| crystal | symmetry | case | theory | remark | E_surf [J m⁻²] |
|---|---|---|---|---|---|
| AuCu3-type YIn3(111) surface | - | d_slab = 7.9 Å | DFT (LDA) | doubtful: it includes the strain energy of another functional's geometry | 1.0 |
| ordered Mg0.2Cd0.6Zn0.2Te(11-20) surface | R3m | d_slab = 6.8 Å | DFT-PBEsol | - | 0.3 |
| ZrP2 | Pnma | (010) surface, 3.5 Å film | PET-MAD-S 1.6 (machine-learned potential) | - | 1.0 |
| ordered Ga0.2Al0.8As0.6Sb0.4(11-20) surface | R3m | d_slab = 4.2 Å | PET-OMat-S (machine-learned potential) | - | 0.5 |
| HfTiN | Cmmm | (010) surface, 7.5 Å film | DFT-PBE | doubtful: it includes the strain energy of another functional's geometry | 2.6 |
| β-Y2Si2O7(110) surface | - | d_slab = 16.3 Å | DFT-PBE | - | 0.9 |
| CoNi2Al3(010) surface | Cmmm | d_slab = 18.4 Å | DFT-PBE | - | 1.6 |
| MgCd2Te3(010) surface | Imm2 | d_slab = 13.7 Å | PBE+D3 | doubtful: it includes the strain energy of another functional's geometry | 0.3 |
| NbAs(110) surface | I4_1md | d_slab = 6.1 Å | PET-MAD-S 1.6+D3(BJ) (machine-learned potential) | - | 2.3 |
| NiAs-type PdSb(10-10) surface | - | d_slab = 10.5 Å | PET-OMat-S (machine-learned potential) | - | 0.6 |
| Al2NP(11-20) surface | R3m | d_slab = 3.5 Å | rSCAN | doubtful: it includes the strain energy of another functional's geometry | 0.5 |
| TiMoCo2Si2(100) surface | Pmn2_1 | d_slab = 5.4 Å | revPBE | doubtful: it includes the strain energy of another functional's geometry | 2.8 |
| pyrite PdSe2(010) surface | - | d_slab = 9.4 Å | SevenNet-l3i5 (machine-learned potential) | - | 0.0 |
| PdBiSb(001) surface | P-1 | d_slab = 12.6 Å | WC | doubtful: it includes the strain energy of another functional's geometry | 0.4 |
| TiSnS4(110) surface | Imma | d_slab = 10.2 Å | DFT (LDA) | - | 0.5 |
| Al2BN3(100) surface | Cmc2_1 | d_slab = 13.4 Å | DFT-PBE | - | 2.6 |